DFT results

Q: What does r²SCAN+rVV10 give for an antiparallel bilayer of PtSe2 in AbC CbA stacking (under a vertical pressure of 1 GPa, sites lettered from the bottom, anions in capitals) (remark: not checked against measurements)?
A: The relative energy (enthalpy) vs. AbC AcB stacking is 171.40 meV per unit cell and the interlayer gap Δz between the interfacial atomic planes is 3.652 angstrom.

Task: estimate the r²SCAN+rVV10 result for an anti-aligned ZrSe₂ bilayer with a lateral offset midway between those of AbC AcB and AbC BaC stacking (at 2 GPa vertical pressure, sites listed from the bottom up, capitals for anions) (remark: not checked against measurements).
Answer: relative energy (enthalpy) vs. AbC AcB stacking 25.26 meV per unit cell and interlayer gap Δz between the interfacial atomic planes 3.002 angstrom

Q: What does r²SCAN+rVV10 give for an antiparallel bilayer of SnSe2 with its upper layer shifted 1/6 of the cell's long diagonal from AbC CbA stacking (under a vertical pressure of 1 GPa, sites lettered from the bottom, anions in capitals, AbC AcB is at 1/3) (remark: not checked against measurements)?
A: The relative energy (enthalpy) vs. AbC AcB stacking is 92.78 meV per unit cell, the interlayer gap Δz between the interfacial atomic planes is 3.369 angstrom and the change in electrostatic potential from the bottom vacuum to the top vacuum is 9.9 mV.

Q: What does DFT-LDA give for an anti-aligned HfSe₂ bilayer with a lateral offset midway between those of AbC AcB and AbC BaC stacking (at 8 GPa vertical pressure, sites listed from the bottom up, capitals for anions) (remark: not checked against measurements)?
A: The relative energy (enthalpy) vs. AbC AcB stacking is 56.95 meV per unit cell and the interlayer gap Δz between the interfacial atomic planes is 2.580 angstrom.